r2SCAN with HSE06 band edges run on Y3CuSiS7 in P6_3, Cu on the Si site (remark: further charges may be stable) finished: N_unpaired (q = +1) = 2, N_unpaired (q = 0) = 1, N_unpaired (q = -1) = 2, N_unpaired (q = -2) = 1, N_unpaired (q = -3) = 0.00